## monoclinic CuBiO2 (space group C2/m), (010) surface plane, 9.0 Å thin film
r²SCAN+D3(BJ) results
surface formation energy: 0.55 J m⁻²

## hexagonal HfAu2Al (space group P6_3/mmc), (10-10) surface plane, 7.6 Å thin film
hybrid DFT (HSE06) results
remark: doubtful: it includes the strain energy of another functional's geometry
surface formation energy: 1.76 J m⁻²